Calculated properties

Crystal  Space group  Method  Remark  Result
Ni5O6  C2/m  hybrid DFT (HSE06)  -  site magnetic moment (max.) 1.67 μ_B; magnetisation μ0M 0.00 T; lowest energy among non-FM spin configurations, referenced to FM -56 meV per magnetic atom
Ni2Nb8O15 (20-3) surface  C2/c  DFT (r2SCAN)  may be polar  specific surface energy 1.15 J/m^2
cubic lead titanate  Pm-3m  AFQMC on cohesion (with the RPA's size correction)  -  AFQMC cohesive energy 5.64 eV/atom; proportion of the cohesion energy arising from correlation effects 47 %
Tm3Lu  P6_3/mmc  DFT (r2SCAN)  4f moments left out  total magnetic moment per atom 0.59 μ_B/atom
ilmenite-type LiAsO3  R-3  diffusion Monte Carlo on cohesion (with LDA's fixed nodes, against r2SCAN+rVV10)  -  DMC correction to the cohesive energy -0.04 eV/atom
double perovskite Ba2YSbO6  Fm-3m  DFT (r2SCAN)  -  mass per unit volume 6.44 g cm⁻³; signed distance to the hull of all other phases (positive above) -110 meV atom⁻¹; crystal binding energy relative to isolated atoms 5.73 eV/atom
Mg4HgS5  I4/m  DFT (r2SCAN)  -  weight loss as sulfur in the first decomposition step 7.0 %
Ba8Mn8O23  Amm2  r2SCAN+U  -  volume per atom 13.7 Å3/atom